Computed values

gas-phase reaction Ba(Me-amd)2 → Ba(Me-amd) + Me-amd, Me-amd: N,N'-dimethylacetamidinato
functional: a collision-limit estimate on CCSD(T)//PBE0-D3(BJ)
remark: not checked against measurements; the program warned about an electronic state
maximum possible log10 k∞ at 200 °C, k∞ in s⁻¹: -24.0
maximum possible log10 k∞ at 300 °C, k∞ in s⁻¹: -16.4
maximum possible log10 k∞ at 400 °C, k∞ in s⁻¹: -11.0

gas-phase reaction IrCl2 → IrCl + Cl
functional: a collision-limit estimate on ωB97M(2)//PBE0-D3(BJ)
remark: not checked against measurements; spin-orbit coupling is treated only roughly
maximum possible log10 k∞ at 200 °C, k∞ in s⁻¹: -26.9
maximum possible log10 k∞ at 300 °C, k∞ in s⁻¹: -19.3
maximum possible log10 k∞ at 400 °C, k∞ in s⁻¹: -13.9

gas-phase reaction ZnH(OtBu) → Zn(OtBu) + H
functional: a collision-limit estimate on CCSD(T)//PBE0-D3(BJ)
remark: not checked against measurements
maximum possible log10 k∞ at 200 °C, k∞ in s⁻¹: -21.7
maximum possible log10 k∞ at 300 °C, k∞ in s⁻¹: -15.0
maximum possible log10 k∞ at 400 °C, k∞ in s⁻¹: -10.3

gas-phase reaction Se(OSiMe3)2 → Se(OSiMe3) + OSiMe3
functional: a collision-limit estimate on r2SCAN-D4//PBE0-D3(BJ)
remark: not checked against measurements
maximum possible log10 k∞ at 200 °C, k∞ in s⁻¹: -10.6
maximum possible log10 k∞ at 300 °C, k∞ in s⁻¹: -5.2
maximum possible log10 k∞ at 400 °C, k∞ in s⁻¹: -1.4

gas-phase reaction FeI2 → FeI + I
functional: a collision-limit estimate on PBE0-D3(BJ)
remark: not checked against measurements; a ground state's spin is unsure
maximum possible log10 k∞ at 200 °C, k∞ in s⁻¹: -20.4
maximum possible log10 k∞ at 300 °C, k∞ in s⁻¹: -14.0
maximum possible log10 k∞ at 400 °C, k∞ in s⁻¹: -9.5

gas-phase reaction Y(OEt)3 → Y(OEt)2 + OEt
functional: a collision-limit estimate on ωB97M(2)//PBE0-D3(BJ)
remark: not checked against measurements
maximum possible log10 k∞ at 200 °C, k∞ in s⁻¹: -31.4
maximum possible log10 k∞ at 300 °C, k∞ in s⁻¹: -22.7
maximum possible log10 k∞ at 400 °C, k∞ in s⁻¹: -16.5

gas-phase reaction GeF4(NH3) → GeF4 + NH3
functional: a collision-limit estimate on PBE0-D3(BJ)
remark: not checked against measurements
maximum possible log10 k∞ at 200 °C, k∞ in s⁻¹: 9.3
maximum possible log10 k∞ at 300 °C, k∞ in s⁻¹: 10.6
maximum possible log10 k∞ at 400 °C, k∞ in s⁻¹: 11.5

gas-phase reaction HfCpMe3 → HfCpMe2 + Me
functional: a collision-limit estimate on ωB97M(2)//PBE0-D3(BJ)
remark: not checked against measurements
maximum possible log10 k∞ at 200 °C, k∞ in s⁻¹: -17.4
maximum possible log10 k∞ at 300 °C, k∞ in s⁻¹: -11.0
maximum possible log10 k∞ at 400 °C, k∞ in s⁻¹: -6.6

the gas-phase reaction SiCl3(OAc) → SiCl3 + OAc
functional: a collision-limit estimate on r2SCAN-D4//PBE0-D3(BJ)
remark: not checked against measurements
maximum possible log10 k∞ at 200 °C, k∞ in s⁻¹: -28.1
maximum possible log10 k∞ at 300 °C, k∞ in s⁻¹: -19.7
maximum possible log10 k∞ at 400 °C, k∞ in s⁻¹: -13.8

gas-phase reaction BF3(OMe2) → BF3 + Me2O
functional: a collision-limit estimate on r2SCAN-D4//PBE0-D3(BJ)
remark: not checked against measurements
maximum possible log10 k∞ at 200 °C, k∞ in s⁻¹: 11.3
maximum possible log10 k∞ at 300 °C, k∞ in s⁻¹: 12.4

gas-phase reaction SiMe3(OEt) → SiMe3 + OEt
functional: a collision-limit estimate on ωB97M(2)//PBE0-D3(BJ)
remark: not checked against measurements
maximum possible log10 k∞ at 200 °C, k∞ in s⁻¹: -35.0
maximum possible log10 k∞ at 300 °C, k∞ in s⁻¹: -25.4
maximum possible log10 k∞ at 400 °C, k∞ in s⁻¹: -18.7

gas-phase reaction Sn(CF3)Cl3 → Sn(CF3)Cl2 + Cl
functional: a collision-limit estimate on ωB97M-V//PBE0-D3(BJ)
remark: not checked against measurements
maximum possible log10 k∞ at 200 °C, k∞ in s⁻¹: -21.7
maximum possible log10 k∞ at 300 °C, k∞ in s⁻¹: -14.8
maximum possible log10 k∞ at 400 °C, k∞ in s⁻¹: -10.0

gas-phase reaction LaCp3(NMe3) → LaCp3 + NMe3
functional: a collision-limit estimate on PBE0-D3(BJ)
remark: not checked against measurements
maximum possible log10 k∞ at 200 °C, k∞ in s⁻¹: 10.9
maximum possible log10 k∞ at 300 °C, k∞ in s⁻¹: 12.3

gas-phase reaction SbCl2(OSiMe3) → SbCl2 + OSiMe3
functional: a collision-limit estimate on PBE0-D3(BJ)
remark: not checked against measurements
maximum possible log10 k∞ at 200 °C, k∞ in s⁻¹: -20.4
maximum possible log10 k∞ at 300 °C, k∞ in s⁻¹: -13.4
maximum possible log10 k∞ at 400 °C, k∞ in s⁻¹: -8.5

the gas-phase reaction ZnMeBr → ZnBr + Me
functional: a collision-limit estimate on ωB97M(2)//PBE0-D3(BJ)
remark: not checked against measurements
maximum possible log10 k∞ at 200 °C, k∞ in s⁻¹: -16.9
maximum possible log10 k∞ at 300 °C, k∞ in s⁻¹: -10.8
maximum possible log10 k∞ at 400 °C, k∞ in s⁻¹: -6.5

the gas-phase reaction TaF5(NHMe2) → TaF5 + HNMe2
functional: a collision-limit estimate on PBE0-D3(BJ)
remark: not checked against measurements
maximum possible log10 k∞ at 200 °C, k∞ in s⁻¹: 3.4
maximum possible log10 k∞ at 300 °C, k∞ in s⁻¹: 6.0
maximum possible log10 k∞ at 400 °C, k∞ in s⁻¹: 7.8